Compound, Symmetry, System, Method, Remark, Result
AuAg3Sn4, "C2/m, monoclinic", -, MACE-MPA-0 (machine-learned potential), without LO-TO splitting, ω_max(Γ) 155 cm-1
BaSrFeBiO6, "F-43m, cubic", +3.6% biaxial strain in the (001) plane, RPBE, not the ground state, largest atomic spin magnetic moment 2.639 μ_B
PtNi3Al4, "P4/mmm, tetragonal", -, optB88-vdW, -, calculated bandgap energy 0.0 eV
ordered Mg0.5Hg0.5Se, "R3m, rhombohedral", -, HSE06@PBE, -, calculated minimum vertical band gap 1.152 eV
CdGa5P4, "R3m, rhombohedral", -, RPBE, -, cell volume per atom 23 Å^3/atom
h-boron nitride, "P63/mmc, hexagonal", +2% uniaxial strain along [11-20], GFN1-xTB (tight binding), -, lowest Γ-point phonon frequency excluding acoustic modes (imaginary reported as negative) 18.47 cm-1
NbTi3O8, "Pmm2, orthorhombic", -, MACE-MPA-0 (machine-learned potential), -, isotropic shear modulus μ (Hill approximation) 25.36 GPa; VRH-averaged elastic modulus E 70.04 GPa; VRH Poisson's ratio 0.381; polycrystalline longitudinal elastic wave velocity vl 6.883 km/s; vt (polycrystal) 3.015 km/s; Debye temperature ΘD from the average sound velocity 386.2 K
ordered W0.5Mo0.5S2, -, "2D slab, -1.5% uniaxial strain along a shortest lattice vector", PBE, -, calculated bandgap energy 1.8 eV